Within MACE-MPA-0 (machine-learned potential), TaIr2RuSi2 (tantalum iridium ruthenium silicide) (I4mm) is found to have an enthalpy of formation of -0.61 eV/atom.
The (1 0 0) face of Na4GaI5 (sodium gallium iodide) (C2/m) (t_film = 6.6 Å) was studied in HSE, where its average distance from each atom to its closest neighbor equals 2.993 Å, its separation of the film's two opposite outermost atomic planes equals 4.993 Å and its shortest interatomic contact equals 2.942 Å.